First-principles data

Task: estimate the DFT-LDA result for a bilayer of α-In2Se3-type In2S3 (fourfold side up) on α-In2Se3-type In2S3 (fourfold side down) sliding from AbBcA BaCcB to AbBcA CbAaC stacking (sites lettered from the bottom, anions in capitals) (remark: not checked against measurements; a layer's own planes slip at some shifts, so it may keep its form only by symmetry; a change to the β form may be easier than sliding).
Answer: E_barrier for interlayer sliding 22.70 meV per unit cell and sliding barrier per area ΔE/A 1.792 meV/Å²

Task: estimate the rev-vdW-DF2 result for an antiparallel bilayer of PtS2 sliding from AbC AcB to AbC BaC stacking (under a vertical pressure of 2 GPa, sites lettered from the bottom, anions in capitals) (remark: not checked against measurements; sensitive to the choice of valence shells).
Answer: E_barrier for interlayer sliding 42.78 meV per unit cell, sliding barrier per area ΔE/A 3.928 meV/Å² and maximum lateral force per unit area during interlayer sliding 964 MPa

Task: estimate the optB86b-vdW result for an antiparallel bilayer of HfSe2 sliding from AbC AcB to AbC BaC stacking (under a vertical pressure of 1 GPa, sites lettered from the bottom, anions in capitals) (remark: not checked against measurements; sensitive to the choice of valence shells).
Answer: E_barrier for interlayer sliding 19.10 meV per unit cell, sliding barrier per area ΔE/A 1.587 meV/Å² and maximum lateral force per unit area during interlayer sliding 371 MPa

Q: What does r²SCAN+rVV10 give for a bilayer of α-In2Se3-type Ga2Se3 (fourfold side down) sliding from AbBcA BcCaB to AbBcA CaAbC stacking (sites lettered from the bottom, anions in capitals) (remark: not checked against measurements; rough, as the fitted sliding curve is poor; a change to the β form may be easier than sliding)?
A: The sliding barrier (out of AbBcA BcCaB stacking) is 17.50 meV per unit cell, the sliding barrier per area (out of AbBcA BcCaB stacking) is 1.417 meV/Å² and the sliding barrier (out of AbBcA CaAbC stacking) is 14.00 meV per unit cell.

Q: What does rev-vdW-DF2 give for a bilayer of α-In2Se3 (fourfold side up) on α-In2Se3 (fourfold side down) sliding from AbBcA BaCcB to AbBcA CbAaC stacking (at +1% biaxial strain, sites lettered from the bottom, anions in capitals) (remark: not checked against measurements; sensitive to the choice of valence shells; a change to the β form may be easier than sliding)?
A: The E_barrier for interlayer sliding is 25.52 meV per unit cell and the sliding barrier per area ΔE/A is 1.755 meV/Å².

Q: What does r²SCAN+rVV10 give for a parallel bilayer of PtS2 on H-MoTe2 sliding from AbA BcA to AbA CaB stacking (sites lettered from the bottom, anions in capitals, strained to a common lattice) (remark: not checked against measurements)?
A: The sliding barrier (out of AbA BcA stacking) is 30.51 meV per unit cell, the sliding barrier per area (out of AbA BcA stacking) is 2.824 meV/Å², the barrier to interlayer sliding (initial stacking AbA CaB) is 13.57 meV per unit cell and the peak interlayer shear stress (out of AbA BcA stacking) is 652 MPa.

Q: What does r²SCAN+rVV10 give for an antiparallel bilayer of HfS2 on GaS sliding from AbbA BaC to AbbA CbA stacking (sites lettered from the bottom, anions in capitals, strained to a common lattice) (remark: not checked against measurements)?
A: The sliding barrier (out of AbbA CbA stacking) is 18.56 meV per unit cell, the sliding barrier per area (out of AbbA CbA stacking) is 1.653 meV/Å² and the sliding barrier (out of AbbA BaC stacking) is 8.21 meV per unit cell.

Task: estimate the rev-vdW-DF2 result for a 180°-twisted (antiparallel) HfS₂ bilayer whose stacking slides from AbC AcB to AbC BaC (under a vertical pressure of 2 GPa, sites lettered from the bottom, anions in capitals) (remark: not checked against measurements; sensitive to the choice of valence shells).
Answer: E_barrier for interlayer sliding 22.57 meV per unit cell, sliding barrier per area ΔE/A 1.992 meV/Å² and maximum lateral force per unit area during interlayer sliding 478 MPa

Q: What does optB86b-vdW give for an R-type BN bilayer whose stacking order changes from Ab Bc to Ab Ca as one layer slides over the other (under a vertical pressure of 1 GPa, sites lettered from the bottom, anions in capitals) (remark: not checked against measurements; sensitive to the choice of valence shells)?
A: The E_barrier for interlayer sliding is 5.70 meV per unit cell, the sliding barrier per area ΔE/A is 1.045 meV/Å² and the maximum lateral force per unit area during interlayer sliding is 358 MPa.